{"formula": "MnCo2Ge", "sg": "#225", "xc": "r²SCAN", "ΘD (elastic) [K]": 513.6}
{"formula": "GeSn5N8", "sg": "#6", "xc": "SevenNet-0 (machine-learned potential)", "ΘD (elastic) [K]": 329.7}
{"formula": "marcasite-type RuAs2", "sg": "Pnnm", "xc": "r²SCAN", "ΘD (elastic) [K]": 486.8}
{"formula": "MgZnO2", "sg": "R-3m", "xc": "rigid-ion Morse (force field)", "ΘD (elastic) [K]": 696.6}
{"formula": "SnSi3O8", "sg": "#5", "xc": "GGA-PBE", "ΘD (elastic) [K]": 365.5}
{"formula": "YGaN2", "sg": "#166", "xc": "GGA-PBEsol", "ΘD (elastic) [K]": 387.3}
{"formula": "Tl", "sg": "P63/mmc", "xc": "GGA-PBEsol", "ΘD (elastic) [K]": 81.39, "lab value": "Debye temperature 78.5 K (calorimetric, low-temperature limit)"}
{"formula": "TiMo", "sg": "#221", "xc": "SevenNet-0 (machine-learned potential)", "ΘD (elastic) [K]": 290.1}
{"formula": "In3GaN2As2", "sg": "#115", "xc": "GGA-PBEsol", "ΘD (elastic) [K]": 248.2}
{"formula": "4H diamond (C)", "xc": "GGA-PBEsol", "ΘD (elastic) [K]": 2234, "lab value": "C (diamond, Fd-3m): Debye temperature 1840 K (measured at about half the Debye temperature)"}
{"formula": "In4GaP4As", "sg": "#44", "xc": "MACE-MPA-0 (machine-learned potential)", "ΘD (elastic) [K]": 277.5}
{"formula": "SnGe2SiO8", "sg": "P2", "xc": "GGA-PBE", "ΘD (elastic) [K]": 671.4}